Simulation summary

Crystal, Symmetry, Theory, Remark, Result
Cs3ClI2, P-3m1, MACE-MPA-0 (machine-learned potential), -, "c44 5.23 GPa; Poisson's ratio (Voigt–Reuss–Hill average) 0.299; longitudinal sound velocity v_l (polycrystalline) 1.929 km s⁻¹; speed of sound (shear waves, polycrystal) 1.032 km s⁻¹; elastic-constant Debye temperature T_D 90.95 K"
CuPt₂Mo, "P4/mmm, no. 123", EAM (force field), -, "c44 74.36 GPa; Poisson's ratio (Voigt–Reuss–Hill average) 0.388; longitudinal sound velocity v_l (polycrystalline) 4.024 km s⁻¹; speed of sound (shear waves, polycrystal) 1.723 km s⁻¹; elastic-constant Debye temperature T_D 238.7 K"
SrMoF6, R-3, PET-OMat-S (machine-learned potential), -, "c44 39.99 GPa; Poisson's ratio (Voigt–Reuss–Hill average) 0.333; longitudinal sound velocity v_l (polycrystalline) 4.957 km s⁻¹; speed of sound (shear waves, polycrystal) 2.479 km s⁻¹; elastic-constant Debye temperature T_D 297.1 K"
PdFe₄Ti, "F-43m, no. 216", DFT (PBEsol), doubtful, "c44 125.2 GPa; highest spin magnetic moment among all atomic sites 1.808 μ_B; Poisson's ratio (Voigt–Reuss–Hill average) 0.257; longitudinal sound velocity v_l (polycrystalline) 6.061 km s⁻¹; speed of sound (shear waves, polycrystal) 3.466 km s⁻¹; elastic-constant Debye temperature T_D 499.1 K"
InAl3AsSb3, R3m, PET-OMAD-S (machine-learned potential), -, "c44 21.58 GPa; Poisson's ratio (Voigt–Reuss–Hill average) 0.291; Vickers hardness H_V from an empirical formula 3.697 GPa; longitudinal sound velocity v_l (polycrystalline) 4.257 km s⁻¹; speed of sound (shear waves, polycrystal) 2.309 km s⁻¹; elastic-constant Debye temperature T_D 250.4 K"
NbPtSi, P63mc, PET-OMat-S (machine-learned potential), -, "c44 61.07 GPa; Poisson's ratio (Voigt–Reuss–Hill average) 0.369; longitudinal sound velocity v_l (polycrystalline) 4.817 km s⁻¹; speed of sound (shear waves, polycrystal) 2.196 km s⁻¹; elastic-constant Debye temperature T_D 292.8 K"
CuAuSrGe₂, "I-4m2, no. 119", PET-OMAD-S (machine-learned potential), -, "c44 7.25 GPa; Poisson's ratio (Voigt–Reuss–Hill average) 0.384; longitudinal sound velocity v_l (polycrystalline) 3.466 km s⁻¹; speed of sound (shear waves, polycrystal) 1.505 km s⁻¹; elastic-constant Debye temperature T_D 188.1 K"
LiNaKAs, "R3m, no. 160", MACE-MPA-0 (machine-learned potential), -, "c44 7.39 GPa; Poisson's ratio (Voigt–Reuss–Hill average) 0.235; longitudinal sound velocity v_l (polycrystalline) 3.674 km s⁻¹; speed of sound (shear waves, polycrystal) 2.161 km s⁻¹; elastic-constant Debye temperature T_D 232.4 K"
Mg₄Hg₃Se₇, "R3, no. 146", PET-OMat-S (machine-learned potential), -, "c44 13.22 GPa; highest Gamma-point phonon wavenumber of the calculated cell 276.5 cm^-1; Poisson's ratio (Voigt–Reuss–Hill average) 0.343; longitudinal sound velocity v_l (polycrystalline) 3.502 km s⁻¹; speed of sound (shear waves, polycrystal) 1.713 km s⁻¹; elastic-constant Debye temperature T_D 187.6 K"
Ir4Se3SF4, R3m, PET-MAD-S 1.6+D3(BJ) (machine-learned potential), -, c44 15.39 GPa; highest Gamma-point phonon wavenumber of the calculated cell 401.4 cm^-1; excess enthalpy over a mechanical mixture of R3m IrSF and R3m IrSeF -1.470 meV atom⁻¹; Poisson's ratio (Voigt–Reuss–Hill average) 0.279
Ag₃Ni₂, "R-3m, no. 166", PET-OMat-S (machine-learned potential), -, "c44 34.23 GPa; Poisson's ratio (Voigt–Reuss–Hill average) 0.347; longitudinal sound velocity v_l (polycrystalline) 4.255 km s⁻¹; speed of sound (shear waves, polycrystal) 2.061 km s⁻¹; elastic-constant Debye temperature T_D 280.2 K"
Zn₂CdMg₃O₆, "P3m1, no. 156", SevenNet-l3i5 (machine-learned potential), -, "c44 32.34 GPa; Poisson's ratio (Voigt–Reuss–Hill average) 0.358; longitudinal sound velocity v_l (polycrystalline) 6.076 km s⁻¹; speed of sound (shear waves, polycrystal) 2.858 km s⁻¹; elastic-constant Debye temperature T_D 406.8 K"
PtCaN, "P4₂/mmc, no. 131", PET-MAD-S 1.6 (machine-learned potential), -, "c44 28.05 GPa; Poisson's ratio (Voigt–Reuss–Hill average) 0.319; longitudinal sound velocity v_l (polycrystalline) 4.562 km s⁻¹; speed of sound (shear waves, polycrystal) 2.351 km s⁻¹; elastic-constant Debye temperature T_D 305.4 K"
ScPdSn, F-43m, r2SCAN meta-GGA, -, "c44 33.89 GPa; Poisson's ratio (Voigt–Reuss–Hill average) 0.345; longitudinal sound velocity v_l (polycrystalline) 4.670 km s⁻¹; speed of sound (shear waves, polycrystal) 2.274 km s⁻¹; elastic-constant Debye temperature T_D 272.9 K"
CuNiCo, "I4mm, no. 107", SevenNet-0 (machine-learned potential), -, "c44 82.14 GPa; Poisson's ratio (Voigt–Reuss–Hill average) 0.374; longitudinal sound velocity v_l (polycrystalline) 5.571 km s⁻¹; speed of sound (shear waves, polycrystal) 2.497 km s⁻¹; elastic-constant Debye temperature T_D 373.2 K"
In₇P₄Sb₃, "R3m, no. 160", PET-OMAD-S (machine-learned potential), -, "c44 21.12 GPa; Poisson's ratio (Voigt–Reuss–Hill average) 0.309; Vickers hardness H_V from an empirical formula 3.459 GPa; longitudinal sound velocity v_l (polycrystalline) 3.968 km s⁻¹; speed of sound (shear waves, polycrystal) 2.084 km s⁻¹; elastic-constant Debye temperature T_D 225.7 K"
Rh₂FeHf₃, "P4/mmm, no. 123", SevenNet-0 (machine-learned potential), doubtful: it relaxed to a cell whose proportions differ from the given one's by over 8%, "c44 31.54 GPa; Poisson's ratio (Voigt–Reuss–Hill average) 0.432; longitudinal sound velocity v_l (polycrystalline) 3.808 km s⁻¹; speed of sound (shear waves, polycrystal) 1.316 km s⁻¹; elastic-constant Debye temperature T_D 174.1 K"
Ga₃Ni₂Sr, "P6/mmm, no. 191", PET-OMat-S (machine-learned potential), -, "c44 50.48 GPa; Poisson's ratio (Voigt–Reuss–Hill average) 0.282; longitudinal sound velocity v_l (polycrystalline) 4.532 km s⁻¹; speed of sound (shear waves, polycrystal) 2.497 km s⁻¹; elastic-constant Debye temperature T_D 321.0 K"
Al₅PtTi, "P4/mmm, no. 123", PET-OMAD-S (machine-learned potential), -, "c44 54.13 GPa; Poisson's ratio (Voigt–Reuss–Hill average) 0.305; longitudinal sound velocity v_l (polycrystalline) 5.747 km s⁻¹; speed of sound (shear waves, polycrystal) 3.046 km s⁻¹; elastic-constant Debye temperature T_D 400.6 K"
Al₆ScY, "P-6m2, no. 187", PET-OMat-S (machine-learned potential), -, "c44 59.12 GPa; Poisson's ratio (Voigt–Reuss–Hill average) 0.279; longitudinal sound velocity v_l (polycrystalline) 6.023 km s⁻¹; speed of sound (shear waves, polycrystal) 3.334 km s⁻¹; elastic-constant Debye temperature T_D 417.1 K"
AgLa₂Si, "Fm-3m, no. 225", DFT (PBEsol), -, "c44 27.25 GPa; orientationally averaged unscreened plasma frequency 3.035 eV; ⟨ρλ⟩ (orientational average) 18.40 10⁻¹⁶ Ω m²; Poisson's ratio (Voigt–Reuss–Hill average) 0.359; longitudinal sound velocity v_l (polycrystalline) 3.665 km s⁻¹; speed of sound (shear waves, polycrystal) 1.718 km s⁻¹"
Al₂CuZr, "P4/mmm, no. 123", PET-OMat-S (machine-learned potential), -, "c44 83.55 GPa; Poisson's ratio (Voigt–Reuss–Hill average) 0.245; longitudinal sound velocity v_l (polycrystalline) 6.153 km s⁻¹; speed of sound (shear waves, polycrystal) 3.574 km s⁻¹; elastic-constant Debye temperature T_D 464.2 K"
Cd5MgS4Te2, P3m1, PET-OMat-S (machine-learned potential), -, "c44 15.45 GPa; Poisson's ratio (Voigt–Reuss–Hill average) 0.341; longitudinal sound velocity v_l (polycrystalline) 3.775 km s⁻¹; speed of sound (shear waves, polycrystal) 1.854 km s⁻¹; elastic-constant Debye temperature T_D 202.3 K"
HgCd₂MgS₄, "I-42m, no. 121", PET-OMat-S (machine-learned potential), -, "c44 25.77 GPa; Poisson's ratio (Voigt–Reuss–Hill average) 0.349; longitudinal sound velocity v_l (polycrystalline) 4.032 km s⁻¹; speed of sound (shear waves, polycrystal) 1.944 km s⁻¹; elastic-constant Debye temperature T_D 220.9 K"